Simulation summary

Ir (Fm-3m), interstitial H paired with Al substituting for Ir, supercell of 108 sites, pair distance 3.31 Å, 3 shared host neighbours, H with 6 neighbouring Ir by r2SCAN → minimum H-Ir distance 1.95 Å
IrAl (Pm-3m), H migration by the interstitial mechanism, at the highest saddle for diffusion in three dimensions, H next to 1 Ir and 2 Al by r2SCAN (remark: the real crystal is probably full of vacancies, unlike this ideal one) → minimum H-Ir distance 1.64 Å, minimum H-Al distance 1.77 Å, d(H–nearest ideal Ir site) 1.58 Å, jump length of H 2.12 Å